rev-vdW-DF2//r²SCAN+rVV10 run on α-quartz SiO₂(0001) with a bare, siloxane-reconstructed surface, etch step (*O)3SiF + HCl(g) → (*O)2SiClF + *OH (HCl breaking the Si-O back bond; once the site has reacted with 1 HF), in-plane cell area of 1.44 nm² (remark: r2SCAN+rVV10 missed its lab check on barriers) finished: ΔE‡ relative to the adsorbed reactants = 1.28 eV, barrier height relative to the separated reactants = 1.06 eV, reverse activation energy = 0.32 eV, E_a,overall (largest value of later-state energy minus earlier-state energy) = 1.28 eV